Simulation summary

| Formula | Case | Functional | Remark | Result |
|---|---|---|---|---|
| methylated amorphous SiO2 (a model of SiOCH), with 2.8 Si-CH3 and 1.4 OH per nm², carrying the product of O-H* + Mo(MeCp)(CO)2(NO) → O-Mo(CO)2(NO)* + MeCpH | reaction Mo(CO)2(NO)* + H2 → MoH(CO)2(NO)* + H* (with that H on an atom that held the fragment), 1.45 nm² cell, gas at 10 Pa | transition-state theory on optB88-vdW//r2SCAN+rVV10 | not checked against measurements; one patch of a glass that a learned potential made; the slab may have a lower form; with estimated vibrations | log10 of the rate constant of the reaction from the adsorbed state in s⁻¹ (250 °C) 3.1 |
| clean ruthenium (10-10) surface | reaction HfCl4 → HfCl3* + Cl* at a full inhibitor layer of (dimethylamino)trimethylsilane (bound by SiMe3(NMe2) → SiC5H14N* + ½ H2; 2.2 per nm²), less one molecule per cell,, 0.92 nm² cell | rev-vdW-DF2//r2SCAN+rVV10 | not checked against measurements; its electronic state is in doubt; r2SCAN+rVV10's magnetism here may be an artefact | transition-state energy (relative to the separated reactants) -3.02 eV; activation barrier (from the adsorbed state) 0.21 eV; shift of the transition-state energy by the inhibitor (inhibited less uninhibited surface, each at its best site) 0.68 eV; reaction energy (from the separated reactants to the adsorbed products) -3.26 eV |